- Co3Pt5 (Cmmm), (110) facet, CoPt-terminated, with CoPt and CoPt beneath and, on the other side, terminated by 2 Pt, with CoPt beneath: r²SCAN mean surface energy 2.12 J/m², mean tensile surface stress averaged over directions 2.1 N/m
- ScTi5N4 (C2/m), (001) facet, Ti-terminated, with N and Ti beneath and, on the other side, Ti-terminated, with Ti and N beneath: r²SCAN mean surface energy 2.66 J/m², mean tensile surface stress averaged over directions 0.1 N/m
- CuGeAsTe (R3m), (0001) facet, As-terminated, with Ge beneath and, on the other side, Cu-terminated, with Te beneath: r2SCAN+rVV10 mean surface energy 0.59 J/m², mean tensile surface stress averaged over directions -0.7 N/m
- Ag3SbO4 (P4_122), (100) facet, Ag-terminated, with 2 O beneath and, on the other side, Ag-terminated, with Ag and Sb beneath: r²SCAN mean surface energy 0.87 J/m², mean tensile surface stress averaged over directions 1.1 N/m